* Pd5Au in C2/m, (010) surface, 8.3 Å film: HSE calculated band gap 0.00 eV
* InGaSTe in #160, ultrathin sheet, 2 layers: HSE06+D3 calculated band gap 1.75 eV
* Sc₄Ag₂ZnGa in #166, (112̄0) slab, 11.8 Å film: DFT-LDA calculated band gap 0.00 eV
* PdP₂S₆ in #5, ultrathin sheet, 1 layer: r²SCAN calculated band gap 0.96 eV
* CsMgBr3 in P63/mmc, (10-10) surface, 19.6 Å film: PBEsol+D3(BJ) calculated band gap 4.40 eV
* MnFeS₃ in #11, (010) slab, 4.8 Å film: PBEsol+DMFT calculated band gap 0.00 eV
* MgBeSi₂AsP₃ in #1: optB86b-vdW calculated band gap 1.19 eV
* rock-salt lithium iodide, (110) slab, 8.4 Å film: GGA-PBEsol calculated band gap 3.72 eV [expt.: bulk LiI (NaCl structure, Fm-3m): band gap 6.1 eV]